Computed values

HSE predicts that Ta interstitial migration in theta-Al<sub>2</sub>O<sub>3</sub> (path: the lowest for long-range travel along one line, charge +2) (remark: a rival form or path lies close; the supercell may bias an open shell's anisotropy; not checked against measurements) has a strain derivative of the migration barrier for biaxial strain in the (001) plane (tensile positive) of 10 meV/% and a strain coefficient of the migration energy under uniaxial tension along [100] of -57 meV/%. TASK on r²SCAN geometries gives α-Ga<sub>2</sub>O<sub>3</sub> (R-3c) with a 3.12% Zr fraction on the Ga sublattice (1.3×10²¹ cm⁻³) (neutral dopants in a periodic supercell, undoped r2SCAN lattice parameters, without SOC) (remark: not checked against measurements) a computed undoped host band gap of 4.579 eV. r²SCAN molecular dynamics predicts that a PKA on the N sublattice of GaN (gallium nitride) in #186 (wurtzite, PKA bonded to 4 Ga, 192-atom supercell at 0 K, recoil direction [-0.79 -0.21 1 -0.34], 40° from the direction to a bonded neighbor, impact parameter 1.2 Å with the Ga atom 1.5 Å ahead, single trajectory at a PKA energy of 42.8 eV) has an instantaneous KE of the primary recoil (t = 25.83 fs) of 0.84 eV, an instantaneous KE of the primary recoil (t = 39.42 fs) of 2.71 eV, an instantaneous KE of the primary recoil (t = 58.09 fs) of 2.00 eV, an instantaneous KE of the primary recoil (t = 87.38 fs) of 0.90 eV, an instantaneous KE of the primary recoil (t = 129.49 fs) of 0.51 eV and an instantaneous KE of the primary recoil (t = 195.67 fs) of 2.07 eV. LAK on r²SCAN geometries gives an O atom (bonded to 4 In; 2.93 Å from the defect) at an O vacancy with one H 3.9 Å away (charge -1; as H on metal; the missing O was bonded to 1 In, 2 Ga and 1 Zn; the metals nearest to the vacant site are Ga at 1.8 Å, In at 2.0 Å, In at 2.2 Å, Zn at 2.5 Å and In at 3.2 Å) in amorphous oxide with a metal composition of In:Ga:Zn = 1:2:1 (remark: such values missed their lab check; a learned potential made the glass; the structure isn't a minimum in HSE06; metals trap two of the electrons, and in HSE06 such forms are almost never as stable as charge +1) a nuclear quadrupole coupling constant C_Q of ¹⁷O of 2.21 MHz. r²SCAN-D4//ωB97X-D3(BJ) predicts that gaseous IrO(hfac)(CO) (hfac: hexafluoroacetylacetonate) (remark: the singlet is spin-contaminated, so the true gap may be twice this; strong spin-orbit coupling is left out) has a ΔE(triplet → singlet) of 27.3 kJ mol⁻¹. r²SCAN+rVV10 predicts that the etch step (*O)3Si(OH) + H2O(g) → (*O)2Si(OH)2 + *OH (H2O breaking the Si-O back bond) on amorphous SiO2 with 1.4 free OH per nm² (at the Si that starts bonded to O at 1.62, O at 1.63, O at 1.65 and O at 1.66 Å, whose 1.66 Å bond breaks, 1.45 nm² cell) (remark: this method missed its lab check on barriers; one patch of a glass that a learned potential made; one site of one small amorphous model; the surface is metastable, as it has a lower form) has an E<sub>a</sub> (from the adsorbed state) of 0.57 eV, a transition-state energy relative to the separated reactants of -0.21 eV and a reverse activation barrier of 1.57 eV. r²SCAN-D4//ωB97X-D3(BJ) gives the gas-phase reaction CoCp(CO)2 + Si(OCH3)(OSiH3)3 → Co(CH3O)(CO)2 + Si(OSiH3)3(cyclo[CHCHCHCHCH]) (second reactant: a molecular model of a methoxy group; surface modeled: silica) (remark: not checked against measurements; a lower saddle may exist) a H(TS) − H(separated reactants) at 298 K for triplet step 2 of 2 of 186.6 kJ mol⁻¹. LC-ωPBE-D3(BJ)/SMD//B3LYP-D4 gives Ge–Si bond cleavage in GeH<sub>3</sub>-SiH<sub>3</sub> (a cluster model of SiGe) by NH<sub>2</sub>O⁻ in aqueous solution (extra explicit H2O: 3, etchant: 1 mol/L, pathway: direct, no adduct) (remark: this method missed its lab check; no saddle was found, so a constrained structure stands in for it) a free energy of activation for step 1 (Ge-Si bond rupture with Ge-O bond formation) relative to the separate reactants at 25 °C of 118.2 kJ mol⁻¹. optB88-vdW//rev-vdW-DF2 gives Ru(chd)(CO)3 adsorbed on Al-terminated RuAl(100) precovered with 16.1 H per nm² (1.61 nm² cell, chd: 1,3-cyclohexadiene) (remark: the same calculation in rev-vdW-DF2 missed its lab check on clean surfaces) an energy of adsorption (negative = exothermic) of -2.25 eV and a ΔE<sub>ads</sub> relative to the clean surface (positive = weaker adsorption) of -0.84 eV. r²SCAN+rVV10//rev-vdW-DF2 gives Hf(NH)Cl(ads) → HfCl(ads) + NH(ads) on mixed-terminated (Hf/N) HfN(100) (remark: this method puts whole depositions too far uphill) a ΔE of reaction with adsorbates at infinite separation of 2.31 eV. HSE06 ΔSCF on r²SCAN+rVV10 geometries predicts that a surface O atom (bonded to 3 Y, and to Mo of the adsorbate; 0.1 Å above the adsorbate-free surface's top heavy atom) beside intact adsorbed MoO2Cl2 on Y<sub>2</sub>O<sub>3</sub>(111) (bixbyite, clean surface) (θ = 0.52 nm⁻²) (remark: its lab check passed, but had no case like this; partly dissociated, with a bond stretched by over 18%; at best metastable, as a reacted form is lower) has an O 1s BE (vs. E<sub>vac</sub> of the adsorbate-free surface, one-point calibration to experiment) of 535.90 eV and an O 1s relative binding energy (substrate line set to zero) of 2.16 eV. r²SCAN+rVV10 predicts that the removal of one surface atom as W(g) on F-covered W(100) at a coverage of 15.0 F atoms/nm², starting from the clean surface (cell area 0.80 nm²) (remark: not checked against measurements; an upper bound; r2SCAN+rVV10's magnetism here may be an artefact) has an E<sub>removal</sub> (easiest site found, any ligands from the surface) of 10.55 eV. r²SCAN+rVV10 predicts that Pca2₁ HfO<sub>2</sub> with Sr on 3.12% and W on 3.12% of the cation sites (mechanically free, single Hf<sub>30</sub>SrWO<sub>64</sub> SQS, monodomain, long axis as 1, polarization as 3, sign of P taken from the fluorite reference) (remark: not checked against measurements) has a piezoelectric constant e<sub>33</sub> of -1.51 C m⁻², a piezoelectric constant e<sub>31</sub> of -2.03 C m⁻², a piezoelectric constant e<sub>32</sub> of -1.52 C m⁻², a piezoelectric constant e<sub>15</sub> of -0.27 C m⁻² and a piezoelectric constant e<sub>24</sub> of 0.66 C m⁻². RPBE//rev-vdW-DF2 predicts that HCHO* → CH<sub>2</sub>* + O* on Ir(100) (remark: not checked against measurements) has a ΔE of reaction with adsorbates at infinite separation of -0.31 eV. rev-vdW-DF2 gives an ordered monolayer of the thiol C6H5F9S (R-SH → RS* + ½ H2, R = 1H,1H,2H,2H-perfluorohexyl) on clean TiN(100) surface (remark: this kind of calculation missed its lab check) a most stable coverage by energy per molecule (among 2.8, 3.2 and 3.74) of 2.80 molecules/nm². RPBE//rev-vdW-DF2 gives HCHO* → HCO* + H* on ethylbenzene-precovered Ru(0001) (1.3 molecules/nm²) (1.59 nm² cell, PhEt: ethylbenzene) an energy barrier for the surface reaction from the adsorbed initial state of 0.08 eV. HSE06+rVV10 on r²SCAN+rVV10 geometries gives single strontium adatom on suspended monolayer SnS<sub>2</sub> (1T polytype) without defects (remark: not checked against measurements; at its deepest site an atom of Sn is displaced; a lower state that displaces an atom of the sheet isn't counted) a ΔE‡ for passage through the sheet from the most stable site of 2.36 eV. r²SCAN molecular dynamics predicts that the recoil ejection of HfF from the surface of hydroxylated monoclinic HfO2(-111), with 2.3 terminal OH and 2.3 bridging OH per nm², then modified (OH replaced by F: 3.1 per nm²) (kick along the outward normal to the group HfF as a whole, which has 5 Hf-O and 1 Hf-F bonds to the surface and whose Hf lies 1.85 Å below the highest atom, 1.31 nm² cell at 0 K, one trajectory after a recoil of 22.6 eV, the departing fragment being the kicked atoms with any ligands that hung on them, less any that have broken away) (remark: may be off, as the trajectory didn't conserve energy well) has a surface-ward force on the departing fragment at 113.8 fs of 3.83 eV/Å, a surface-ward force on the departing fragment at 148.3 fs of -1.25 eV/Å, a surface-ward force on the departing fragment at 179.8 fs of 1.94 eV/Å, a surface-ward force on the departing fragment at 214.3 fs of 2.27 eV/Å and a surface-ward force on the departing fragment at 256.3 fs of 1.99 eV/Å. r²SCAN gives N on Se's site next to interstitial H in zinc-blende ZnSe in F-43m (charge 0, atom: Se with 4 Zn at 2.37 to 2.49 Å, 3.5 Å from the defect) a net Bader charge on Se in the ground state of -0.80 e and a Se Bader charge variation ΔQ with respect to the perfect lattice of 0.01 e. ωB97M-V/SMD//B3LYP-D4 gives the aqueous cleavage of the Si-N bond of Si(NH2)3-NH2 (a cluster model of silicon nitride) by water (no further explicit waters, etchant at 1 mol/L, an alternative to the lowest path found, associative path) (remark: this method missed its lab check; ωB97M-V's Si-N barriers are far below those from measured etch rates) an overall free-energy barrier ΔG‡ (25 °C, largest climb from the reactants or any earlier minimum) of 97.6 kJ mol⁻¹. r²SCAN+rVV10 predicts that a wurtzite AlN(0001) film sandwiched between two Pt(111) electrodes under short-circuit boundary conditions (8 cation planes thick, fcc Pt strained to fit the film, abrupt single-domain model, with 1/3 N added for each outermost cation at its top interface, polarized away from the top interface, at the interface that the polarization points toward) (remark: not checked against measurements; an electrode reconstructed) has a number of contacts per unit area between film Al and electrode Pt atoms of 28.0 per nm², a d<sub>min</sub>(Al_film–Pt_electrode) of 2.47 Å and a mean contact distance between the film's aluminum and the electrode's platinum atoms of 2.72 Å. HSE06 ΔSCF on r²SCAN+rVV10 geometries predicts that an N atom (bonded to 2 C, and to Zn of the surface) of intact adsorbed pyridine on fluorinated wurtzite ZnO(10-10), with 11.9 F per nm² (coverage 0.75 per nm²) (remark: its lab check passed, but had no case like this; the surface is metastable, as it has a lower form; a bond of the surface opens) has a N 1s BE (vs. E<sub>vac</sub> of the adsorbate-free surface, one-point calibration to experiment) of 406.67 eV. ωB97M-V/SMD//B3LYP-D4 gives wet-chemical scission of the hafnium silicate model compound Hf(OSiH<sub>3</sub>)<sub>2</sub>(OH)–OSiH<sub>3</sub> at its Hf–O bond by aqueous H<sub>2</sub>O<sub>2</sub> along a pathway that conserves the O–O bond (3 extra explicit H2O, [etchant] = 1 M, incoming ligand coordinates to the metal first) (remark: this method missed its lab check; the change with temperature is unreliable; the metal has fewer neighbors than in many solids, so may react far more easily than its film; the metal may hold too few waters; ωB97M-V's barriers on metals are below measured ones; forms with a further bridge, which can be much lower, were left out) an overall free-energy barrier ΔG‡ (80 °C, largest climb from the reactants or any earlier minimum) of 56.1 kJ mol⁻¹ and a decadic logarithm of the Eyring–Polanyi rate per bond in s⁻¹ at 80 °C with etchant at 1 mol dm⁻³ of 4.6. HSE predicts that a Ge atom (bonded to 2 O at 1.77 to 1.78 Å and 2 Ge at 2.44 to 2.46 Å; 0.6 Å into the amorphous GeO2 from the interface) in a stack of GeO2 on Ge(001) (remark: one small model of the interface) has a net charge on Ge from ground-state IAO population analysis of 0.93 e.